DFT results

## PdV2O6 (C2/c), holes
HSE06 + SOC results
Seebeck coefficient α for a doping density of 1e+18/cm³ at 900 K: 741 μV K⁻¹
Seebeck coefficient α for a doping density of 1e+19/cm³ at 900 K: 542 μV K⁻¹
Seebeck coefficient α for a doping density of 1e+20/cm³ at 900 K: 345 μV K⁻¹
Seebeck coefficient α for a doping density of 1e+21/cm³ at 900 K: 154 μV K⁻¹

## Ba7Bi4O (C2/m), holes
HSE06 + SOC results
Seebeck coefficient α for a doping density of 1e+18/cm³ at 900 K: 136 μV K⁻¹
Seebeck coefficient α for a doping density of 1e+19/cm³ at 900 K: 503 μV K⁻¹
Seebeck coefficient α for a doping density of 1e+20/cm³ at 900 K: 315 μV K⁻¹
Seebeck coefficient α for a doping density of 1e+21/cm³ at 900 K: 112 μV K⁻¹

## lanthanum aluminate (LaAlO3) (I4/mcm), electron transport
HSE06 + SOC results
Seebeck coefficient α for a doping density of 1e+18/cm³ at 900 K: -543 μV K⁻¹
Seebeck coefficient α for a doping density of 1e+19/cm³ at 900 K: -346 μV K⁻¹
Seebeck coefficient α for a doping density of 1e+20/cm³ at 900 K: -163 μV K⁻¹

## YZnPO (R-3m), holes in the valence band
r2SCAN + SOC results
Seebeck coefficient α for a doping density of 1e+18/cm³ at 900 K: 642 μV K⁻¹
Seebeck coefficient α for a doping density of 1e+19/cm³ at 900 K: 444 μV K⁻¹
Seebeck coefficient α for a doping density of 1e+20/cm³ at 900 K: 247 μV K⁻¹
Seebeck coefficient α for a doping density of 1e+21/cm³ at 900 K: 68 μV K⁻¹

## Zn2TeSe (I-42d), electron transport
HSE06 + SOC results
Seebeck coefficient α for a doping density of 1e+18/cm³ at 900 K: -378 μV K⁻¹
Seebeck coefficient α for a doping density of 1e+19/cm³ at 900 K: -192 μV K⁻¹
Seebeck coefficient α for a doping density of 1e+20/cm³ at 900 K: -76 μV K⁻¹

## YInF6 (Fm-3m), electron transport
r2SCAN + SOC results
Seebeck coefficient α for a doping density of 1e+18/cm³ at 900 K: -586 μV K⁻¹
Seebeck coefficient α for a doping density of 1e+19/cm³ at 900 K: -388 μV K⁻¹
Seebeck coefficient α for a doping density of 1e+20/cm³ at 900 K: -200 μV K⁻¹
Seebeck coefficient α for a doping density of 1e+21/cm³ at 900 K: -67 μV K⁻¹

## In2Te2Se (Cc), holes
HSE06 + SOC results
Seebeck coefficient α for a doping density of 1e+18/cm³ at 900 K: 633 μV K⁻¹
Seebeck coefficient α for a doping density of 1e+19/cm³ at 900 K: 436 μV K⁻¹
Seebeck coefficient α for a doping density of 1e+20/cm³ at 900 K: 250 μV K⁻¹
Seebeck coefficient α for a doping density of 1e+21/cm³ at 900 K: 97 μV K⁻¹

## magnesium aluminate spinel (Fd-3m), holes in the valence band
r2SCAN + SOC results
Seebeck coefficient α for a doping density of 1e+18/cm³ at 900 K: 899 μV K⁻¹
Seebeck coefficient α for a doping density of 1e+19/cm³ at 900 K: 701 μV K⁻¹
Seebeck coefficient α for a doping density of 1e+20/cm³ at 900 K: 502 μV K⁻¹
Seebeck coefficient α for a doping density of 1e+21/cm³ at 900 K: 303 μV K⁻¹

## Mg2TiSnO6 (R3), holes in the valence band
r2SCAN + SOC results
Seebeck coefficient α for a doping density of 1e+18/cm³ at 900 K: 910 μV K⁻¹
Seebeck coefficient α for a doping density of 1e+19/cm³ at 900 K: 712 μV K⁻¹
Seebeck coefficient α for a doping density of 1e+20/cm³ at 900 K: 513 μV K⁻¹
Seebeck coefficient α for a doping density of 1e+21/cm³ at 900 K: 315 μV K⁻¹

## Sr2PO3N (Pnma), holes in the valence band
r2SCAN + SOC results
Seebeck coefficient α for a doping density of 1e+18/cm³ at 900 K: 755 μV K⁻¹
Seebeck coefficient α for a doping density of 1e+19/cm³ at 900 K: 557 μV K⁻¹
Seebeck coefficient α for a doping density of 1e+20/cm³ at 900 K: 359 μV K⁻¹
Seebeck coefficient α for a doping density of 1e+21/cm³ at 900 K: 166 μV K⁻¹

## Ge3N4 (P31c), electrons
HSE06 + SOC results
Seebeck coefficient α for a doping density of 1e+18/cm³ at 900 K: -471 μV K⁻¹
Seebeck coefficient α for a doping density of 1e+19/cm³ at 900 K: -276 μV K⁻¹
Seebeck coefficient α for a doping density of 1e+20/cm³ at 900 K: -110 μV K⁻¹

## Ba2OSe (P4/nmm), electron transport
r2SCAN + SOC results
Seebeck coefficient α for a doping density of 1e+18/cm³ at 900 K: -554 μV K⁻¹
Seebeck coefficient α for a doping density of 1e+19/cm³ at 900 K: -357 μV K⁻¹
Seebeck coefficient α for a doping density of 1e+20/cm³ at 900 K: -172 μV K⁻¹

## InSe2 (C2/m), electron transport
r2SCAN + SOC results
remark: The undoped crystal's own electrons and holes change the coefficient by 10 μV/K or more up to 10¹⁸ per cm³ at 600 K and up to 10¹⁹ at 900 K, and the second set's often at heavier doping and lower temperature too. Those values hang on the gap, and on giving electrons and holes the same relaxation time. r2SCAN usually makes a gap too narrow. HSE06 gives these bands a gap of 0.87 eV
Seebeck coefficient α for a doping density of 1e+18/cm³ at 900 K: -168 μV K⁻¹
Seebeck coefficient α for a doping density of 1e+19/cm³ at 900 K: -314 μV K⁻¹
Seebeck coefficient α for a doping density of 1e+20/cm³ at 900 K: -213 μV K⁻¹
Seebeck coefficient α for a doping density of 1e+21/cm³ at 900 K: -107 μV K⁻¹

## Ba2YTaO6 (Fm-3m), electrons
r2SCAN + SOC results
Seebeck coefficient α for a doping density of 1e+18/cm³ at 900 K: -737 μV K⁻¹
Seebeck coefficient α for a doping density of 1e+19/cm³ at 900 K: -539 μV K⁻¹
Seebeck coefficient α for a doping density of 1e+20/cm³ at 900 K: -343 μV K⁻¹
Seebeck coefficient α for a doping density of 1e+21/cm³ at 900 K: -162 μV K⁻¹

## lanthanum zirconate (La2Zr2O7) (Cmc21), holes in the valence band
HSE06 + SOC results
remark: The holes are so heavy that they may hop rather than move in bands, which the calculation assumes
Seebeck coefficient α for a doping density of 1e+18/cm³ at 900 K: 866 μV K⁻¹
Seebeck coefficient α for a doping density of 1e+19/cm³ at 900 K: 668 μV K⁻¹
Seebeck coefficient α for a doping density of 1e+20/cm³ at 900 K: 470 μV K⁻¹
Seebeck coefficient α for a doping density of 1e+21/cm³ at 900 K: 273 μV K⁻¹

## BaZnPF (P4/nmm), electron transport
HSE06 + SOC results
Seebeck coefficient α for a doping density of 1e+18/cm³ at 900 K: -511 μV K⁻¹
Seebeck coefficient α for a doping density of 1e+19/cm³ at 900 K: -316 μV K⁻¹
Seebeck coefficient α for a doping density of 1e+20/cm³ at 900 K: -130 μV K⁻¹